Q: What does PBEsol give for Co3Cu2 (space group Cm, no. 8)?
A: The electronic density of states near the Fermi level (within about 0.4 eV) is 1.018 states/eV per atom, the spin polarization around the Fermi energy is -61.40 % and the highest spin magnetic moment among all atomic sites is 1.614 μB.

Task: estimate the LDA result for Ir2CuZn3 (space group P2/m).
Answer: electronic density of states near the Fermi level (within about 0.4 eV) 0.276 states/eV per atom

Task: estimate the r²SCAN+SOC result for In4GaAlSb6 (space group C2, no. 5).
Answer: electronic density of states near the Fermi level (within about 0.4 eV) 0.378 states/eV per atom

Task: estimate the r2SCAN result for a platinum-for-rhodium substitution in La5Rh2In (space group Fmmm, no. 69) (1 in 8).
Answer: electronic density of states near the Fermi level (within about 0.4 eV) 0.995 states/eV per atom

Task: estimate the HSE06 result for a carbon-for-nitrogen substitution (next to 2 Nb and 4 Zr) in Zr2TiNb2N5 (space group I4mm, no. 107) (1 in 25).
Answer: electronic density of states near the Fermi level (within about 0.4 eV) 0.319 states/eV per atom

Q: What does SOGGA11 give for NbRh3Co3Al (space group Amm2, no. 38)?
A: The electronic density of states near the Fermi level (within about 0.4 eV) is 1.200 states/eV per atom.

Task: estimate the PBEsol result for a gadolinium-for-lanthanum substitution (next to 1 Bi, 2 Ge and 3 Te) in La4GeBiTe2 (space group P2/m, no. 10) (1 in 16).
Answer: electronic density of states near the Fermi level (within about 0.4 eV) 0.484 states/eV per atom, spin polarization around the Fermi energy -28.44 %, net spin magnetic moment per cell 6.955 μB and highest spin magnetic moment among all atomic sites 6.964 μB

Task: estimate the PBEsol result for a germanium-for-carbon substitution in lanthanum platinum borocarbide (space group I4/mmm, no. 139) (1 in 5).
Answer: electronic density of states near the Fermi level (within about 0.4 eV) 0.378 states/eV per atom

Task: estimate the AM05 result for a neutral Pt-on-Zn antisite in WPt6Zn (space group P4/mmm) (32-atom cell).
Answer: electronic density of states near the Fermi level (within about 0.4 eV) 0.684 states/eV per atom

Q: What does PBEsol give for neutral silicon on the rhodium site in SrRh2SiAs (space group I4mm, no. 107) (25-atom cell)?
A: The electronic density of states near the Fermi level (within about 0.4 eV) is 0.463 states/eV per atom.

Task: estimate the r2SCAN result for Sn substituting for Sb (site 1 of 2) in In6NPSb4 (space group Pmm2) (1 in 8).
Answer: electronic density of states near the Fermi level (within about 0.4 eV) 0.160 states/eV per atom

Task: estimate the r²SCAN-L result for a selenium-for-tellurium substitution (site 4 of 5) in Sc2Ge2Te5 (space group R3m, no. 160) (1 in 20).
Answer: electronic density of states near the Fermi level (within about 0.4 eV) 0.208 states/eV per atom

Task: estimate the r2SCAN result for Pd3Au2Cu3 (space group Pmmm, no. 47).
Answer: electronic density of states near the Fermi level (within about 0.4 eV) 0.452 states/eV per atom

Task: estimate the PBEsol result for Fe substituting for V in a sheet of TiV2Se6 (1 in 6).
Answer: electronic density of states near the Fermi level (within about 0.4 eV) 0.455 states/eV per atom, spin polarization around the Fermi energy 5.41 %, net spin magnetic moment per cell 2.164 μB and highest spin magnetic moment among all atomic sites 0.576 μB

Task: estimate the LDA result for an yttrium-for-platinum substitution in Ti3Pt (space group Pm-3n, no. 223) (1 in 8).
Answer: electronic density of states near the Fermi level (within about 0.4 eV) 1.278 states/eV per atom

Task: estimate the SG4 result for NbW4MoC6 (space group P-6m2, no. 187).
Answer: electronic density of states near the Fermi level (within about 0.4 eV) 0.284 states/eV per atom